DFT results

[r2SCAN+U] CuCrO2 (I41/amd): crystallographic density D_x = 6.04 g/cm^3, energy above the lowest-energy combination of other phases = 251 meV per atom
[Boltzmann equation in PET-MAD, on a structure that the potential relaxed and DFT didn't] orthorhombic K₃Tl₂Sb₃ (No. 63), temperature: 300: orientationally averaged κ_ph at T = 300 K from the BTE with MLIP force constants = 0.44 W m-1 K-1, lattice thermal conductivity along the most conductive direction at 300 K from the Boltzmann transport equation with a machine-learned potential = 0.61 W m-1 K-1, MLIP-BTE phonon thermal conductivity at 300 K, minimised over all directions = 0.27 W m-1 K-1, max/min LTC anisotropy at 300 K (MLIP-BTE) = 2.29, orientation-averaged phonon thermal conductivity at 300 K excluding phonon-isotope scattering (BTE with MLIP force constants) = 0.44 W m-1 K-1, MLIP-predicted mean relative line width of the phonon modes at 300 K from the Peierls-Boltzmann equation = 5.1 %
[r2SCAN+rVV10] LiSn3Se4 (Pm-3m): magnetic moment per atom = 0.0 Bohr magnetons per atom
[r²SCAN] monoclinic Ba₂WO₃F₄ (No. 9): crystallographic density D_x = 6.15 g/cm^3, energy above the lowest-energy combination of other phases = -21 meV per atom, cohesion energy = 5.86 eV/atom
[r2SCAN+D4] trigonal Sc₃AsO₆ (No. 147): magnetic moment per atom = 0.0 Bohr magnetons per atom
[r²SCAN] hexagonal LiYSi (No. 187): magnetic moment per atom = 0.0 Bohr magnetons per atom
[a learned potential, quasi-harmonic to first order, on a structure that the potential relaxed and DFT didn't] Be(CN)2 (P-43m): direction-averaged linear CTE at 300 K (MLIP) = -8.7 ppm/°C, linear thermal expansivity α averaged over 300–1000 K with a machine-learned force field = -7.1 ppm/°C, average Grüneisen parameter at 300 K from a machine-learning potential = -0.93, thermal pressure coefficient αK_T at 300 K (MLIP) = -1.60 MPa/K, axial thermal expansivity along a at T = 300 K using a machine-learned force field = -8.7 ppm/°C, b-axis CTE at 300 K (ML potential) = -8.7 ppm/°C
[an independent-particle absorption spectrum (r2SCAN, shifted to HSE06's gap)] rhombohedral perovskite mercury titanate (No. 161): Δn at 589 nm = 0.189, index of refraction at 589 nm = 2.64, calculated optical absorption edge minus bandgap = 0.76 eV
[HSE06] hexagonal SrHgPb (No. 186): calculated E_gap = 0.0 eV
[r2SCAN+rVV10] Li6Al5H5 (R-3m): calculated E_gap = 0.0 eV
[LDA] tetragonal Li₂MgZrF₈ (No. 82): magnetic moment per atom = 0.0 Bohr magnetons per atom
[r²SCAN] tetragonal YAgSn₂ (No. 123): enthalpy of formation = -0.4 eV/atom
[r2SCAN+D4] tetragonal Bi₃O₂S₂Cl (No. 107): hole effective mass in the lightest direction = 0.10 mₑ, separation ΔE between the top valence band and the next lower band at the hole band edge = 0.72 eV
[r²SCAN] hexagonal cesium auride oxide (No. 194): crystallographic density D_x = 5.38 g/cm^3, energy above the lowest-energy combination of other phases = -21 meV per atom, cohesion energy = 2.51 eV/atom
[r²SCAN] TiNb2Sn (F-43m): enthalpy of formation = -0.2 eV/atom
[r2SCAN, for the best-conducting or the mean polarisation] orthorhombic magnesium plumbide (No. 62): lowest plasmon energy for the most conductive or the average polarisation = 12.20 eV
[r²SCAN] BaB2Se4 (Cccm): average volume per atom = 25 Å³ per atom
[r²SCAN] cotunnite-type calcium hydride (No. 62): crystallographic density D_x = 1.98 g/cm^3, energy above the lowest-energy combination of other phases = -350 meV per atom, cohesion energy = 2.92 eV/atom; vs expt.: density 1.9 g/cm³ (distorted PbCl2 type), cohesive energy 2.75 eV per atom
[rev-vdW-DF2] Cs2AuScI6 (P4/mmm): crystallographic density D_x = 5.20 g/cm^3
[HSE06] rhombohedral tin(II) monofluorophosphate (No. 146): calculated E_gap = 5.3 eV
[r2SCAN+rVV10] trigonal YOS (No. 164): magnetic moment per atom = 0.0 Bohr magnetons per atom
[r²SCAN] hexagonal Hf₃Zr₃IrAl₂ (No. 189): enthalpy of formation = -0.5 eV/atom
[r²SCAN] hexagonal Hf₆RuAl₂ (No. 189): magnetic moment per atom = 0.0 Bohr magnetons per atom
[r2SCAN+rVV10] cubic Cs₂NaRhCl₆ (No. 225): magnetic moment per atom = 0.0 Bohr magnetons per atom